Simulation summary

compound & space group & functional & wavenumber of the lowest-lying optical phonon at the Brillouin zone centre (negative if imaginary) [cm⁻¹] \\
\hline
Sr3Bi2O4Te2 & R-3m, No. 166 & r2SCAN+D3(BJ) & 17.43 \\